Calculated properties

Crystal & Case & Functional & ¹⁷O Fermi contact term [MHz] & Anisotropic part b of the ¹⁷O hyperfine interaction (A∥ = a$_{iso}$ + 2b) [MHz] & Electric quadrupole interaction constant eQV_zz/h of O-17 [MHz] & Spin density integrated over the atom's Voronoi cell [electrons] \\
\hline
low quartz (SiO$_2$) & Zr-O pair (Zr$_{\mathrm{Si}}$–O$_{\mathrm{i}}$), charge +2, spin 1, about C1 symmetry, nucleus: O with 1 Si at 1.62 Å and 1 Zr at 1.94 Å, 2.62 Å from the atom with the most spin & PBEsol on HSE06 geometries & -3.79 & -3.64 & -2.51 & 0.045 \\